Calculations on the reaction [C2H5O]* + HfCl4 → Cl* + [C2H5O]HfCl3 at a full inhibitor layer of ethanol (bound by EtOH + OH* → C2H5O* + H2O; 3.4 per nm²), less one molecule per cell, on amorphous MoO3 with 4.1 OH per nm² (a model of molybdenum's native oxide) (1.46 nm² cell) with r2SCAN+rVV10 (remark: not checked against measurements; one patch of a glass that a learned potential made; other bonds change too) yield an overall reaction energy, separated reactants to separated products of 0.16 eV.
Calculations on bis(ethylcyclopentadienyl)ruthenium adsorbed on a full inhibitor layer of butyltrihydroxysilane (bound by Si(nBu)(OH)3 → SiC4H11O3* + ½ H2; 5.4 per nm²), less one molecule per cell, on clean copper (111) surface (slab cell with a surface area of 1.48 nm²) with r2SCAN+rVV10 (remark: not checked against measurements; the reference layer relaxed to a lower form) yield an E_ads of the molecule (negative = bound) of -0.56 eV.
With transition-state theory on optB88-vdW//r2SCAN+rVV10, we obtain for the reaction Mo(CO)6 → Mo(CO)5* + CO* at a full inhibitor layer of pyridine (bound by pyridine → C5H4N* + ½ H2; 4.5 per nm²), less one molecule per cell, on bare TiN(100) (1.78 nm² cell, gas at 10 Pa) (remark: not checked against measurements; its electronic state is in doubt; with estimated vibrations) a k_B T² d ln k/dT for the reaction from the adsorbed state at 250 °C of 1.10 eV, a lg(k/s⁻¹) for the reaction starting from the adsorbed state, 250 °C of 0.0 and a log10 of the site-normalised forward rate (s⁻¹) at 250 °C, reverse step neglected of -7.0.
Calculations on the reaction N-H* + Hf(MeCp)2Me(OMe) → N-Hf(MeCp)2Me* + MeOH (Hf(MeCp)2Me(OMe) = methoxo(methyl)bis(methylcyclopentadienyl)hafnium) on α-cristobalite SiO2(101) slab terminated with NH2 at 4.9 groups/nm² (1.63 nm² supercell, gas pressure 10 Pa) with transition-state theory on HSE06-D3(BJ)//r2SCAN+rVV10 (remark: r2SCAN+rVV10 missed its lab check on sticking probabilities; the slab has a lower form; the surface is metastable, as it has a lower form) yield a log10 of the net rate per site in s⁻¹ at 150 °C, ignoring competing reactions of -7.6, a log10 of the net rate per site in s⁻¹ at 250 °C, ignoring competing reactions of -7.1, a log10 of the net rate per site in s⁻¹ at 350 °C, ignoring competing reactions of -6.7 and a log10 of the net rate per site in s⁻¹ at 450 °C, ignoring competing reactions of -6.4.
Calculations on the initial uptake of tetrakis(ethylmethylamido)hafnium with no inhibitor on Si(100)-(2×1), with one NH2 and one H on each dimer, and every NH2 on the same side of the row versus amorphous SiO2 with 4.1 OH per nm² (partial pressure of the precursor: 10 Pa) with transition-state theory on HSE06-D3(BJ)//r2SCAN+rVV10 (no better than guessing on published processes) (remark: r2SCAN+rVV10 missed its lab check on sticking probabilities; first steps on ideal surfaces, not a film's selectivity; one patch of a glass that a learned potential made; the slab has a lower form; this approach missed its lab check on selectivity; uptake on SiO2 may be too high) yield a log10 of the uptake rate on nitrided silicon over that on SiO2 at 150 °C of -0.6, a log10 of the uptake rate on nitrided silicon over that on SiO2 at 250 °C of -2.1 and a log10 of the uptake rate on nitrided silicon over that on SiO2 at 350 °C of -3.2.
Calculations on the reaction MoO2Cl2 → MoOCl2* + O* on (110)-oriented W with a (2×1) superstructure of O in threefold hollows (one O per two surface W atoms) (slab cell with a surface area of 1.13 nm²) with rev-vdW-DF2//r2SCAN+rVV10 (remark: r2SCAN+rVV10 missed its lab check on barriers; a bond of the adsorbed molecule is much longer than in the gas; a higher saddle may lie on the way; a structure isn't fully relaxed; the path was followed in a higher electronic state) yield an activation energy from the adsorbed state of 0.26 eV.
With HSE06-D3(BJ)//r2SCAN+rVV10, we obtain for the reaction [C2H2N3]* + HfCp(NMe2)3 → NMe2* + [C2H2N3]Hf(C5H5)(NMe2)2* (HfCp(NMe2)3 = (cyclopentadienyl)tris(dimethylamido)hafnium) at a full inhibitor layer of 1,2,4-triazole (bound by triazole + OH* → C2H2N3* + H2O; 4.2 per nm²) on amorphous HfO2 with 6.7 OH per nm² (1.19 nm² cell) (remark: not checked against measurements; one patch of a glass that a learned potential made) a reaction energy to the adsorbed products, relative to the separated reactants of -0.57 eV.
Calculations on MoO2Cl2 adsorbed on a full inhibitor layer of butylsilane (bound by SiH3(nBu) + H* → SiC4H11* + H2; 2.7 per nm²) on amorphous Al2O3 with 7.2 OH/nm² (1.11 nm² supercell, gas pressure 10 Pa) with transition-state theory on optB88-vdW//r2SCAN+rVV10 (remark: not checked against measurements; one patch of a glass that a learned potential made; the slab has a lower form; with estimated vibrations) yield a log₁₀ of the equilibrium fractional surface coverage of the undissociated molecule at 400 °C, reactions excluded of -7.8.
Calculations on the reaction CoCp2 → C10H9Co* + H* (by C-H scission; CoCp2 = bis(cyclopentadienyl)cobalt) at a full inhibitor layer of butanethiol (bound by BuSH → C4H9S* + ½ H2; 6.1 per nm²) on clean cobalt (0001) surface (1.47 nm² supercell, gas pressure 10 Pa) with transition-state theory on r2SCAN+rVV10 (remark: not checked against measurements; a surface atom is drawn up, over an unknown barrier; from a constrained structure, not a true saddle; its electronic state is in doubt; with estimated vibrations) yield a base-10 logarithm of the Arrhenius A factor for reaction from the adsorbed precursor state in s⁻¹ at 250 °C of 11.2 and a lg(k/s⁻¹) for the reaction starting from the adsorbed state, 250 °C of -41.4.
Calculations on the reaction N-H* + HfCp(NMe2)3 → N-Hf(C5H5)(NMe2)2* + HNMe2 (HfCp(NMe2)3 = (cyclopentadienyl)tris(dimethylamido)hafnium) on NH2/H-terminated Si(100)-(2×1) (one of each per dimer, all NH2 on the same side of the dimer row) (slab cell with a surface area of 1.18 nm²) with r2SCAN+rVV10 (remark: this method missed its lab check on barriers) yield an activation energy from the adsorbed state of 0.53 eV and an E_TS − E(separated reactants) of -0.24 eV.
With HSE06-D3(BJ)//r2SCAN+rVV10, we obtain for the reaction O-H* + Mo(NtBu)2(NMe2)2 → O-Mo(NtBu)2(NMe2)* + HNMe2 (Mo(NtBu)2(NMe2)2 = bis(tert-butylimido)bis(dimethylamido)molybdenum) on OH-covered wurtzite CoO(0001) (5.7 bridging OH/nm²) as a model for the native oxide on Co (slab cell with a surface area of 1.40 nm²) (remark: not checked against measurements) a reaction energy to the adsorbed products, relative to the separated reactants of -2.34 eV, an overall reaction energy, separated reactants to separated products of -1.53 eV and a reaction energy for desorption of the gaseous product of 0.81 eV.
With transition-state theory on HSE06-D3(BJ)//r2SCAN+rVV10, we obtain for bis(ethylcyclopentadienyl)ruthenium adsorbed on a full inhibitor layer of 1,2-ethanedithiol (bound by ethanedithiol + NH2* → C2H5S2* + NH3; 3.4 per nm²), less one molecule per cell, on amorphous Si3N4 with surface densities of 4.3 NH2 and 4.3 NH per nm² (slab cell with a surface area of 1.16 nm²) (remark: not checked against measurements; one patch of a glass that a learned potential made; the reference layer relaxed to a lower form; the slab has a lower form; with estimated vibrations) an Arrhenius activation energy E_a,des for desorption of the intact molecule, T = 250 °C of 0.82 eV, a 150 °C rate constant for desorption as the intact molecule, as log10(k/s⁻¹) of 8.5, a 250 °C rate constant for desorption as the intact molecule, as log10(k/s⁻¹) of 10.4 and a 350 °C rate constant for desorption as the intact molecule, as log10(k/s⁻¹) of 11.6.
Calculations on the reaction O-H* + HfCp(NMe2)3 → O-Hf(NMe2)3* + CpH (with further changes of bonds; HfCp(NMe2)3 = (cyclopentadienyl)tris(dimethylamido)hafnium) on hydroxylated rutile SnO2(110), with 4.7 terminal OH and 4.7 bridging OH per nm² (1.29 nm² cell) with r2SCAN+rVV10 (remark: not checked against measurements; other bonds change too; sensitive to the slab's thickness) yield an overall reaction energy, separated reactants to separated products of -1.58 eV.
With rev-vdW-DF2//r2SCAN+rVV10, we obtain for the reaction Mo(CO)6 → Mo(CO)5* + CO* at a full inhibitor layer of 3-hexyne (bound by hexyne → C6H9* + ½ H2; 3.3 per nm²) on clean molybdenum (110) surface (slab cell with a surface area of 1.54 nm²) (remark: not checked against measurements) a reaction energy to the adsorbed products, relative to the separated reactants of -0.56 eV.
With transition-state theory on r2SCAN+rVV10, we obtain for the reaction Hf(NMe2)4 → Hf(NMe2)3* + NMe2* (Hf(NMe2)4 = tetrakis(dimethylamido)hafnium) at a full inhibitor layer of diethyl disulfide (bound by Et2S2 → 2 C2H5S*; 2.5 per nm²), less one molecule per cell, on clean ruthenium (0001) surface (1.57 nm² supercell, gas pressure 10 Pa) (remark: not checked against measurements; with estimated vibrations) a base-10 logarithm of the Arrhenius A factor for reaction from the adsorbed precursor state in s⁻¹ at 250 °C of 13.1 and a lg(k/s⁻¹) for the reaction starting from the adsorbed state, 250 °C of 7.7.
With RPBE//r2SCAN+rVV10, we obtain for the reaction hexyne → C6H9* + H* (by C-H scission, on the surface's metal atoms; hexyne = 3-hexyne) on bare cubic TaN(100), distorted (1.54 nm² cell) (remark: not checked against measurements; a structure isn't fully relaxed; its electronic state is in doubt; the ideal slab's distortion is peculiar to this cell) a reaction energy to the adsorbed products, relative to the separated reactants of -1.04 eV.
Calculations on the initial uptake of hydridodimethylaluminium with no inhibitor on bare Ru(0001) versus amorphous SiO2 with 4.1 OH per nm² (precursor at 10 Pa) with transition-state theory on rev-vdW-DF2//r2SCAN+rVV10 (no better than guessing on published processes) (remark: this method missed its lab check on sticking probabilities; first steps on ideal surfaces, not a film's selectivity; one patch of a glass that a learned potential made; the slab has a lower form; this approach missed its lab check on selectivity; uptake on Ru(0001) may be too high) yield a log10 uptake rate on Ru(0001) minus log10 uptake rate on SiO2 at 150 °C of 0.0, a log10 uptake rate on Ru(0001) minus log10 uptake rate on SiO2 at 250 °C of 0.0 and a log10 uptake rate on Ru(0001) minus log10 uptake rate on SiO2 at 350 °C of 0.0.
With transition-state theory on rev-vdW-DF2//r2SCAN+rVV10 (no better than guessing on published processes), we obtain for the initial uptake of bis(N,N'-diisopropylacetamidinato)manganese with no inhibitor on bare Cu(111) versus methylated amorphous SiO2 (a model of SiOCH), with 2.8 Si-CH3 and 1.4 OH per nm² (precursor at 10 Pa) (remark: this method missed its lab check on sticking probabilities; first steps on ideal surfaces, not a film's selectivity; one patch of a glass that a learned potential made; the slab may have a lower form; this approach missed its lab check on selectivity; uptake on Cu(111) may be too high; uptake on SiOCH may be too high) a log10 uptake rate on Cu(111) minus log10 uptake rate on SiOCH at 150 °C of 0.0 and a log10 uptake rate on Cu(111) minus log10 uptake rate on SiOCH at 250 °C of -0.7.
Calculations on the reaction [C4H9O3P]H* + Hf(NMe2)4 → [C4H9O3P]Hf(NMe2)3* + HNMe2 (Hf(NMe2)4 = tetrakis(dimethylamido)hafnium) at a full inhibitor layer of butylphosphonic acid (bound by BuPO3H2 + OH* → PC4H10O3* + H2O; 1.4 per nm²) on amorphous WO3 with 4.1 OH per nm² (a model of tungsten's native oxide) (1.46 nm² cell) with optB88-vdW//r2SCAN+rVV10 (remark: not checked against measurements; from a constrained structure, not a true saddle; may be too low, as electrons probably enter the slab's coarsely sampled conduction band; one patch of a glass that a learned potential made; the true top may be higher) yield an E_TS − E(separated reactants) of -1.74 eV.
With optB88-vdW//r2SCAN+rVV10, we obtain for the reaction [C2H5O]* + Ru(tmm)(CO)3 → [C2H5O]Ru(tmm)(CO)2* + CO (Ru(tmm)(CO)3 = tricarbonyl(trimethylenemethane)ruthenium) at a full inhibitor layer of ethanol (bound by EtOH + OH* → C2H5O* + H2O; 4.5 per nm²) on hydroxylated m-ZrO2(-111) with 4.5 bridging OH/nm² (slab cell with a surface area of 1.33 nm²) (remark: not checked against measurements) a reaction energy to the adsorbed products, relative to the separated reactants of 1.28 eV and an overall reaction energy, separated reactants to separated products of 1.31 eV.